Computed values

* monoclinic Ru<sub>5</sub>Nb<sub>2</sub>Ti<sub>3</sub> in P2/m, #10, +1.6% uniaxial strain along [100]: r²SCAN density of states within about 0.2 eV of the Fermi level 0.651 states/eV per atom, energy relative to the unstrained cell 2.935 meV/atom, uniaxial stress, positive in tension 4.042 GPa
* EuIn2Si2 in P4mm, +2.4% uniaxial strain along [001], other dimensions held: PBEsol (remark: doubtful: the k-mesh, or the interpolation on it, may be too coarse) density of states within about 0.2 eV of the Fermi level 0.456 states/eV per atom, spin polarisation near the Fermi level 53.42 %
* hexagonal MoW<sub>4</sub>N<sub>5</sub> in P-6m2, #187, +1% uniaxial strain along [0001]: LDA (VWN) density of states within about 0.2 eV of the Fermi level 0.535 states/eV per atom
* rhombohedral RhTi in R-3m, #166: revPBE density of states within about 0.2 eV of the Fermi level 0.928 states/eV per atom, mean Fermi velocity 4.408 10⁵ m/s, energy relative to the P-6m2 structure -31.87 meV/atom
* cubic Sn<sub>3</sub>Na in Pm-3m, #221, on the lattice of NaPb3: PBEsol density of states within about 0.2 eV of the Fermi level 0.467 states/eV per atom, shear modulus (Hill average) 9.00 GPa, Young's modulus (Hill average) 24.17 GPa, elastic constant C11 35.99 GPa, elastic constant C12 20.33 GPa, elastic constant C44 9.88 GPa
* rhombohedral Cu<sub>2</sub>NiCo<sub>2</sub> in R3m, #160: PBEsol density of states within about 0.2 eV of the Fermi level 0.763 states/eV per atom, spin polarisation near the Fermi level -54.46 %, largest spin moment on one atom 1.606 μB
* cubic GaSb in Pm-3m, #221: RPBE density of states within about 0.2 eV of the Fermi level 0.584 states/eV per atom, mean Fermi velocity 11.51 10⁵ m/s
* monoclinic PdPt<sub>3</sub>Ge<sub>2</sub>Si<sub>2</sub> in Pm, #6, +1.6% uniaxial strain along [001]: LDA density of states within about 0.2 eV of the Fermi level 0.269 states/eV per atom
* TaMoCN in R3m: PBE density of states within about 0.2 eV of the Fermi level 0.345 states/eV per atom, mean Fermi velocity 5.774 10⁵ m/s
* orthorhombic Mo<sub>2</sub>WTa<sub>3</sub> in Amm2, #38, -2.25% uniaxial strain along [010]: r²SCAN density of states within about 0.2 eV of the Fermi level 0.705 states/eV per atom, energy relative to the unstrained cell 6.066 meV/atom, uniaxial stress, positive in tension -4.408 GPa
* WReO6 in P4/mmm, at 3 GPa: LAK density of states within about 0.2 eV of the Fermi level 0.163 states/eV per atom
* cubic AlMo<sub>2</sub>Ti in Fm-3m, #225: PBE density of states within about 0.2 eV of the Fermi level 1.550 states/eV per atom, mean Fermi velocity 2.922 10⁵ m/s
* cubic YO in F-43m, #216, -2% biaxial strain in the (110) plane: optB88-vdW density of states within about 0.2 eV of the Fermi level 0.745 states/eV per atom, mean Fermi velocity 3.930 10⁵ m/s
* RuCo3Si4 in R3, -0.5% uniaxial strain along [1-100]: PBEsol density of states within about 0.2 eV of the Fermi level 0.600 states/eV per atom, spin polarisation near the Fermi level -36.20 %, largest spin moment on one atom 0.249 μB, energy relative to the unstrained cell 0.250 meV/atom, uniaxial stress, positive in tension -1.459 GPa
* orthorhombic Ru<sub>5</sub>Mo<sub>3</sub> in Pmm2, #25, +1.5% biaxial strain in the (001) plane: r²SCAN density of states within about 0.2 eV of the Fermi level 0.991 states/eV per atom, energy relative to the unstrained cell 9.586 meV/atom, mean in-plane stress, positive in tension 7.405 GPa
* Bi in C2/m: PBEsol density of states within about 0.2 eV of the Fermi level 0.545 states/eV per atom, mean Fermi velocity 11.62 10⁵ m/s
* GdAuSb2 in P4/nmm: PBEsol density of states within about 0.2 eV of the Fermi level 0.374 states/eV per atom, spin polarisation near the Fermi level -7.81 %, largest spin moment on one atom 6.740 μB
* tetragonal Ag<sub>3</sub>MnNi<sub>4</sub> in I4/mmm, #139: PBEsol density of states within about 0.2 eV of the Fermi level 0.989 states/eV per atom, spin polarisation near the Fermi level -55.83 %, largest spin moment on one atom 3.645 μB
* SnGe in I-4m2: LAK density of states within about 0.2 eV of the Fermi level 0.424 states/eV per atom
* orthorhombic Nb<sub>3</sub>W<sub>2</sub> in Fmmm, #69, +1% biaxial strain in the (001) plane: PBEsol density of states within about 0.2 eV of the Fermi level 0.769 states/eV per atom, energy relative to the unstrained cell 2.977 meV/atom, mean in-plane stress, positive in tension 2.867 GPa
* gray antimony (Sb), at 6 GPa: PBE+SOC (remark: doubtful) density of states within about 0.2 eV of the Fermi level 0.209 states/eV per atom
* orthorhombic Al<sub>2</sub>Ga<sub>2</sub>N<sub>3</sub>P in Pmm2, #25: rev-vdW-DF2 density of states within about 0.2 eV of the Fermi level 0.041 states/eV per atom
* rhombohedral HfRu<sub>2</sub>CaO<sub>6</sub> in R32, #155: revTPSS density of states within about 0.2 eV of the Fermi level 0.443 states/eV per atom, spin polarisation near the Fermi level -82.07 %, largest spin moment on one atom 0.744 μB
* monoclinic SnSi<sub>3</sub>C<sub>2</sub>Ge<sub>2</sub> in Pm, #6, at 20 GPa: PBEsol density of states within about 0.2 eV of the Fermi level 0.202 states/eV per atom
* orthorhombic Al<sub>6</sub>TaTi in Cmmm, #65, +3% biaxial strain in the (010) plane, other dimensions held: LAK density of states within about 0.2 eV of the Fermi level 0.304 states/eV per atom
* beta-FeSe in P4/nmm, #129: r²SCAN+rVV10 (remark: doubtful) density of states within about 0.2 eV of the Fermi level 0.663 states/eV per atom, mean Fermi velocity 2.712 10⁵ m/s, Poisson's ratio (Hill average) 0.251
* hexagonal WTaC<sub>2</sub> in P-6m2, #187: PBEsol density of states within about 0.2 eV of the Fermi level 0.380 states/eV per atom, mean Fermi velocity 6.571 10⁵ m/s
* monoclinic ZrNb<sub>3</sub>CN<sub>3</sub> in Pm, #6, -2.4% biaxial strain in the (001) plane: PBEsol density of states within about 0.2 eV of the Fermi level 0.331 states/eV per atom, energy relative to the unstrained cell 27.55 meV/atom, mean in-plane stress, positive in tension -17.42 GPa
* orthorhombic GaZn<sub>3</sub>Ni<sub>3</sub>Sb in Amm2, #38: PBEsol density of states within about 0.2 eV of the Fermi level 0.414 states/eV per atom
* W2TiGeSi5 in I4mm, +3% biaxial strain in the (001) plane, other dimensions held: PBE density of states within about 0.2 eV of the Fermi level 0.257 states/eV per atom
* tetragonal Al<sub>2</sub>WTi in I4/mmm, #139: RPBE density of states within about 0.2 eV of the Fermi level 0.555 states/eV per atom, mean Fermi velocity 4.172 10⁵ m/s
* orthorhombic CdAu<sub>2</sub>Pd<sub>4</sub>Li in Pmmm, #47: rSCAN density of states within about 0.2 eV of the Fermi level 0.369 states/eV per atom